Simulation summary

At the DFT-LDA level, a neutral Pt-site vacancy (V(Pt)) in Co2Pt3Ni (P-3, no. 147) (calculated in a cell of 36 atoms) shows a DOS near E_F (about ±0.4 eV) of 1.268 states/eV per atom, a spin polarisation near the Fermi level of -47.23 %, a net spin magnetisation per cell of 30.38 μ_B and a maximum atom-resolved spin moment of 1.853 μ_B. At the DFT (PBEsol) level, Zr incorporated on the Hf sublattice (Zr(Hf)) (site 2 of 2) in Hf4SnAsN2 (P-6m2, no. 187) (1 of 16 replaced) (remark: doubtful) shows a DOS near E_F (about ±0.4 eV) of 0.375 states/eV per atom. According to DFT-LDA, Au2AgIn2Sn (P-4m2, no. 115) has a DOS near E_F (about ±0.4 eV) of 0.344 states/eV per atom. At the HSE06 hybrid DFT level, xifengite (Fe5Si3) shows a DOS near E_F (about ±0.4 eV) of 0.245 states/eV per atom, a spin polarisation near the Fermi level of -23.32 % and a maximum atom-resolved spin moment of 2.539 μ_B. Experiment gives it an ordered moment of 1.05 μB (D8_8 (Mn5Si3 type), for Fe, 0 K, 4d site). According to HSE12s, Sr incorporated on the Ba sublattice (Sr(Ba)) in Ba2IrGaN (P4/mmm, no. 123) (1 of 12 replaced) has a DOS near E_F (about ±0.4 eV) of 0.522 states/eV per atom. According to GAM, Fe incorporated on the Pt sublattice (Fe(Pt)) (next to 8 Al and 2 Cu) in RuPt2CuAl8 (P422, no. 89) (1 of 8 replaced) (remark: doubtful: the cells may differ in a second way, such as a distortion that only some of them made, so their differences needn't come from the stated change) has a DOS near E_F (about ±0.4 eV) of 0.400 states/eV per atom. According to HSE06 hybrid DFT, Ni3InSnSe2 (R-3m) has a DOS near E_F (about ±0.4 eV) of 0.301 states/eV per atom. At the HSE06 hybrid DFT level, W incorporated on the Mo sublattice (W(Mo)) (site 2 of 4) in Ti4Mo4C3N5 (P3m1, no. 156) (x_W = 8.33%) shows a DOS near E_F (about ±0.4 eV) of 0.360 states/eV per atom. At the r2SCAN+D3(BJ) level, Ti2TaW2N5 (P3m1, no. 156) shows a DOS near E_F (about ±0.4 eV) of 0.412 states/eV per atom. According to N12, VIr2TeSe5 (Cm, no. 8) has a DOS near E_F (about ±0.4 eV) of 0.570 states/eV per atom, a spin polarisation near the Fermi level of 23.29 % and a maximum atom-resolved spin moment of 1.239 μ_B. According to DFT (PBEsol), MgFeBi2O6 (R3, no. 146) (remark: doubtful: the cell isn't fully relaxed) has a DOS near E_F (about ±0.4 eV) of 0.334 states/eV per atom, a spin polarisation near the Fermi level of -98.30 % and a maximum atom-resolved spin moment of 1.543 μ_B. According to HSE06 hybrid DFT, Nb2WSi2 (P4/mbm, no. 127) has a DOS near E_F (about ±0.4 eV) of 0.444 states/eV per atom.